the gas-phase ion-pair formation e⁻ + Mo(MeCp)(CO) → Mo(CO)⁺ + MeCp⁻ + e⁻ was studied in PBE0-D3(BJ)//ωB97X-D3(BJ) (remark: not checked against measurements; a ground state's spin is unsure), where its Eth (thermochemical, 0 K) equals 8.85 eV.
gaseous AlMe3(NMe3) (name: trimethyl(trimethylamine)aluminium) was studied in binary-encounter-Bethe (BEB) theory on Hartree-Fock orbitals with an ωB97M-V threshold (remark: not checked against measurements), where its electron-impact total ionization cross section (TICS) at 10 eV equals 0.449 Å², its electron-impact total ionization cross section (TICS) at 12 eV equals 1.27 Å², its electron-impact total ionization cross section (TICS) at 15 eV equals 3.23 Å², its electron-impact total ionization cross section (TICS) at 20 eV equals 8.30 Å², its electron-impact total ionization cross section (TICS) at 30 eV equals 15.7 Å² and its electron-impact total ionization cross section (TICS) at 50 eV equals 21.7 Å².
Within a collision-limit estimate on ωB97M-V//PBE0-D3(BJ), the gas-phase reaction TiCl3Br → TiCl3 + Br (remark: not checked against measurements; unsure, as CCSD(T) disagrees) is found to have a log10 of the upper-bound first-order rate constant (s⁻¹) in the high-pressure limit at 200 °C of -13.4, a log10 of the upper-bound first-order rate constant (s⁻¹) in the high-pressure limit at 300 °C of -8.2 and a log10 of the upper-bound first-order rate constant (s⁻¹) in the high-pressure limit at 400 °C of -4.5.
Within PBE0-D3(BJ)//ωB97X-D3(BJ), the gas-phase dissociation HfBr(NMe2)3 → Hf(NMe2)3 + Br (remark: not checked against measurements) is found to have a BDE(0 K) of 4.98 eV.
Within HISS, a Ga dangling bond (backed by three N) near the interface of SiO2 on the polar faces of GaN (0.7 Å into the GaN from interface 1, the Ga face, (0001), of GaN against SiO2, total charge 0, reaction: Ga• + H2 → Ga-H + H) (remark: one path at one site in one model; the released atom ends up bonded, not free; more than one step, with one saddle converged; the reactants have a lower arrangement; not checked against measurements) is found to have a barrier for the forward reaction of 0.69 eV.
Within r²SCAN+rVV10, the reaction P-O + H2O → P-OH + H-O of one molecule with one P-O bond in amorphous Si28B6P4O75 (BPSG, 3 B : 2 P : 14 Si) (one site chosen for a low-lying TS, bond length 1.57 Å, attacked P neighbors: 4 O, leaving O neighbors: 1 P + 1 Si, P–O–Si angle: 128°) (remark: the glass is a bond-switching model) is found to have a ZPE correction to the energy of the reactant complex (relative to the isolated molecule and pristine glass) of 0.10 eV and a ZPVE contribution to the reaction energy ΔEr (w.r.t. the gas-phase reactant and guest-free glass) of 0.10 eV.
In-site-doped In2O3 (Ia-3) with [Ga]/([Ga] + [In]) = 3.12% (9.5×10²⁰ cm⁻³) (ordered neutral dopants, site CN = 6 (O neighbors), undoped-host lattice (r2SCAN), site sym. -3, w/o SOC) was studied in TASK on r²SCAN geometries (remark: not checked against measurements; another form is close in energy, and other methods may prefer it), where its change in VBM energy due to doping, with the host atom cores as reference equals 0.015 eV, its spectral weight retained by the valence band edge equals 97 %, its Ga contribution to the valence band maximum equals 0.3 %, its doping-induced conduction band edge shift (aligned at the host cores) equals -0.016 eV, its spectral weight retained by the conduction band edge equals 100 % and its Ga contribution to the conduction band minimum equals 1.8 %.
Within scalar-relativistic CCSD(T), a neutral Ne atom interacting with a neutral Si atom in vacuum (vs. Ecm, classical scattering on the repulsive part of V(r), lowest state found) (remark: not checked against measurements) is found to have a σm at 100 eV of 2.20 Å², a σm at 300 eV of 1.27 Å², a σm at 1000 eV of 0.519 Å² and a σm at 3000 eV of 0.207 Å².
Within optB88-vdW//r²SCAN+rVV10, the reaction Mo(CO)5* + H2 → Mo(CO)5(H2) (which leaves the surface) on amorphous MoO3 with 4.1 OH per nm² (a model of molybdenum's native oxide), carrying the product of Mo(CO)6 → Mo(CO)5* + CO (simulation cell cross-section 1.46 nm²) (remark: not checked against measurements; from a constrained structure, not a true saddle; one patch of a glass that a learned potential made; the precursor's own reaction is doubtful) is found to have an ETS − EIS, with the adsorbed state as initial state (IS) of 0.68 eV and an energy of the transition state with respect to the separated reactants of 0.53 eV.
Within ωB97M-V/SMD//B3LYP-D4 with no outer waters, the [WO2Cl2(OH)2]²⁻ anion in water (distorted octahedral structure, 2S + 1 = 1) is found to have a W–Cl Wiberg bond index of 0.30, a WBI(W–O_oxo) of 1.60 and a WBI(W–OH) of 0.74.
gaseous Zr(OMe)2⁺ (doublet, cation of: dimethoxozirconium) was studied in ωB97X-D3(BJ), where its ZPE equals 2.289 eV.
a vacancy of Ge in unsupported monolayer GeSe in the puckered phase was studied in DFT-HSE06 (remark: one charge is never the lowest in HSE06 (negative U); an unsure charge correction; such values missed their lab check), where its (-/2-) defect level above the top of the valence band equals 1.12 eV, its (-/2-) defect level below the bottom of the conduction band equals 0.78 eV and its vacuum-referenced (-1/-2) charge transition level equals -3.99 eV.
Within ωB97M-V/SMD//B3LYP-D4, the third transition state in the aqueous cleavage of the Si-N bond of Si(NH2)3-N(CH3)SiH3 (a cluster model of SiCN) by water (helped by H3PO4) (3 further explicit waters, etchant at 1 mol/L, associative path; at this point: 2 H transfers) is found to have a bond order (Wiberg) of the Si–N linkage to the departing fragment of 0.77, an IAO partial charge of the central Si of 1.75 e and a q_IAO(leaving N) of -1.02 e.
the SiBr3⁺ + Br + 2e⁻ channel in electron ionization of gaseous SiBr4 was studied in CCSD(T)//ωB97X-D3(BJ) (remark: not checked against measurements), where its Eth (thermochemical, 0 K) equals 11.32 eV.
Within r²SCAN + Kubo-Greenwood on PBEsol geometries, randomly distributed Si vacancies in orthorhombic PtSi (Pnma) (Si-site fraction 6%, overall site fraction 3.0/100, no phonons, direction-averaged) (remark: not checked against measurements; the perfect host distorts too; part may come from the host's own distortion) is found to have a residual electrical resistivity of 41.2 μΩ cm and a specific residual resistivity of the defects ρ0/c of 14 μΩ cm per % of sites.
a free-standing (110) film of 6 cation layers cut from tetragonal (P42/nmc) ZrO2 (indexed on a 3.6 × 3.6 × 5.2 Å cell, with 2 HF taken up on each face per 26 Å² cell) was studied in PBEsol on r²SCAN+rVV10 geometries (remark: not checked against measurements), where its surface energy σ (mean of both faces, relative to the crystal and free HF at 0 K) equals -0.9 J m-2, its energy measured from the monoclinic (P21/c) bulk and a reservoir of free HF at 0 K equals -182.5 meV per cation, its E_rel of the parent crystal (reference: bulk monoclinic P21/c) equals 78.7 meV per cation and its ΔE_ads per HF vs. the bare slab (exothermic if negative) equals -2.290 eV.
an interstitial N2 molecule in 2:1:3 amorphous In-Ga-Zn oxide (ratio In:Ga:Zn) (charge 0, as an N2 molecule, with N bonded to Zn at 2.48 Å, and N bonded to Zn at 2.41 Å) was studied in DFT-r2SCAN (remark: a learned potential made the glass), where its r(N–N) equals 1.100 Å, its maximum harmonic wavenumber ν̃_max of the defect atoms, host held fixed equals 2313 cm-1 and its mean QTAIM charge of those N atoms equals -0.07 e.
the reaction Mo(NH2)(HI)I* → Mo(NH2)I* + HI* on Mo/N-terminated β-Mo2N(001) was studied in rev-vdW-DF2 (remark: this method puts whole depositions too far uphill; the program warned about an electronic state), where its reaction energy for separately adsorbed reactants and products equals -0.10 eV.
the dissociation of adsorbed (CH3)3CNH2 into adsorbed CH3C(CH2)(CH3)NH2 and H on F-precovered Ir(111) (11.6 F atoms per nm²) (cell cross-section 1.03 nm^2) was studied in optB88-vdW//rev-vdW-DF2 (remark: the same calculation in rev-vdW-DF2 missed its lab check on clean surfaces' barriers; any barrier to entering the layer is left out), where its apparent activation energy relative to the gas-phase reactant equals -2.99 eV.
Within LAK on r²SCAN geometries, an O atom (bonded to 2 In, 1 Ga and 1 Zn; 3.46 Å from the defect) at an O vacancy holding one H (charge +1; as H on metal; the missing O was bonded to 3 In and 1 Zn; nearest metals In at 1.9 Å, In at 2.2 Å, In at 2.3 Å, Ga at 3.5 Å and Zn at 3.5 Å) in amorphous In-Ga-Zn oxide (In:Ga:Zn = 2:1:1) (remark: such values missed their lab check; a learned potential made the glass; includes a lasting rearrangement of the glass) is found to have a ¹⁷O quadrupolar coupling constant C_Q of 1.33 MHz.
The hop of a host Rh atom into an adjacent Rh vacancy in cubic Rh (Fm-3m) (jump vector (0, 0.5, 0.5) in fractional coordinates, jump length 2.69 Å) was studied in DFT-r2SCAN (remark: not checked against measurements), where its forward hop barrier equals 1.83 eV.
Within rev-vdW-DF2, AlClI2* → AlI2* + Cl* on Al/Ir-terminated IrAl(110) (remark: this method puts whole depositions too far uphill) is found to have a reaction energy for separately adsorbed reactants and products of 0.79 eV.
Within DD-PBE0 on HSE06 geometries, Mg_{Si} in diamond cubic Si (charge 0, spin 1, about C3v symmetry, nucleus: Si with 4 Si at 2.35 to 2.36 Å, 3.69 Å from the atom with the most spin, mean of 6 alike) is found to have a spin density integrated over the atom's Voronoi cell of 0.033 electrons.
Within r²SCAN+rVV10//rev-vdW-DF2, the reaction TaI4* → TaI3* + I* on Al-terminated Al3Ta(110) (remark: this method puts whole depositions too far uphill) is found to have a reaction energy for separately adsorbed reactants and products of -0.38 eV.
Tricarbonyl(trimethylenemethane)ruthenium adsorbed on a full inhibitor layer of (dimethylamino)trimethylsilane (bound by SiMe3(NMe2) → SiC5H14N* + ½ H2; 0.9 per nm²) on pristine NiSi(010) in the Pnma setting, where b is the smallest lattice parameter (simulation cell cross-section 1.13 nm²) was studied in transition-state theory on rev-vdW-DF2//r²SCAN+rVV10 (remark: not checked against measurements; the slab has a lower form; with estimated vibrations), where its molecular desorption activation energy from the local Arrhenius slope at 250 °C equals 0.82 eV, its lg(k_des/s⁻¹), molecular desorption, T = 150 °C equals 10.0, its lg(k_des/s⁻¹), molecular desorption, T = 250 °C equals 11.8 and its lg(k_des/s⁻¹), molecular desorption, T = 350 °C equals 13.1.
Sc-site Mn at the coincidence interface of Al3Sc(111) on O-terminated α-quartz SiO2(0001) (one impurity atom per 0.87 nm², near-coincidence match of 3:4 surface cells, in-plane rotation 30°, misfit accommodated by straining SiO2 1.7% and 1.7%) was studied in DFT-PBEsol (remark: the same calculation in r2SCAN missed its lab check; an idealized interface, with no sites tried inside the SiO2; the partner has distorted; a lower structure may exist; the conductor would break within itself first; the fracture surfaces are metastable; the bare oxygen-rich face may have a lower form), where its Rice-Wang embrittlement energy per solute atom, signed negative for embrittlers and positive for cohesion enhancers, solute ending up on the Al3Sc fracture surface equals -0.40 eV.
the gas-phase dissociative electron attachment e⁻ + ZrEtCl3 → ZrEtCl2⁻ (rearranged) + Cl was studied in B2GP-PLYP-D3(BJ)//ωB97X-D3(BJ) (remark: not checked against measurements; a ground state's spin is unsure), where its Eth (thermochemical, 0 K) equals 4.16 eV.
N on O's site next to Si on Hf's site in monoclinic HfO2 (P21/c) (charge -1, at a 4-fold site of O, C1 symmetry, local vibrational mode: the highest of 2, mainly a stretch of O-Si) was studied in HSE06 at r²SCAN's lattice (remark: its lab check passed, but had no case like this), where its mode frequency (harmonic) equals 882 cm-1.
Within HSE06-D3(BJ)//r²SCAN+rVV10 with a ωB97M-V cluster correction, the reaction SiHCl3(g) → SiHCl2* + Cl* (dissociative adsorption; SiHCl2 goes to the Ge atom and Cl to the Si atom) at the two atoms of one dimer (bare Si and bare Ge) on otherwise hydrogen-covered Si0.5Ge0.5(001)-(2×1) surface, epitaxially strained to the Si lattice parameter (−2.0%) (periodic surface cell, 2.36 nm²) (remark: r2SCAN+rVV10 missed its lab check on barriers; a barrierless path may exist; one random arrangement of the alloy) is found to have a surface reaction barrier from the adsorbed reactant, E_act of 0.40 eV, an ETS − E(separated reactants) of -0.20 eV, an Ea,rev of 2.09 eV and a ΔE‡_overall, largest rise from any state to a subsequent one of 0.40 eV.
Within ωB97X-D3(BJ), gaseous NbF4 is found to have a molecular dipole moment of 0.01 D.
the first transition state in the aqueous cleavage of the B-F bond of [B(OH)2F-F]⁻ by water (3 further explicit waters, in pure water, dissociative path; at this point: B-F breaks) was studied in ωB97M-V/SMD//B3LYP-D4, where its bond order (Wiberg) of the B–F linkage to the departing fragment equals 0.18, its IAO partial charge of the central B equals 1.00 e and its q_IAO(leaving F) equals -0.66 e.
the SnS-type SnTe monolayer (biaxial strain ε = +4%, relaxation started from a polar configuration) was studied in DFT-PBEsol (remark: not checked against measurements), where its armchair lattice parameter aac equals 4.652 Å, its lattice constant along the zigzag direction equals 4.652 Å, its thickness t between the top and bottom planes of atoms equals 3.03 Å, its ferroelectric displacement of the metal atoms in the armchair direction equals 0.260 Å, its in-plane polarization P_2D equals 215 pC/m and its effective charge per metal atom averaged over the polar displacement equals 5.6 e.